α-Ga2O3 (space group No. 167), Hg-on-Ga substitution (Hg(Ga)), 1 in 16 by hybrid DFT (HSE06) → theoretical largest energy gap near the Fermi level 2.811 eV, theoretical energy gap between occupied and unoccupied states 0.000 eV, total spin magnetic moment of the cell 1 μ_B, largest local magnetic moment (spin contribution) 0.201 μ_B [experimental value: undoped Ga2O3 (α, corundum, R-3c): band gap = 5.1 eV]
PbIn2HgCl4 (space group No. 12), Cd-on-In substitution (Cd(In)), 1 in 6 by DFT-PBEsol → theoretical largest energy gap near the Fermi level 0.543 eV, theoretical energy gap between occupied and unoccupied states 0.000 eV
AgAt (110) surface (space group No. 216), 14.1 Å film by DFT (r2SCAN) (remark: doubtful: the cells may differ in a second way, such as a distortion that only some of them made, so their differences needn't come from the stated change) → electron affinity χ 4.50 eV
MnTi2Ba3O9 (space group No. 164), neutral O interstitial (O(i)), 45-atom cell by DFT (r2SCAN) → total spin magnetic moment of the cell 9 μ_B, largest local magnetic moment (spin contribution) 2.593 μ_B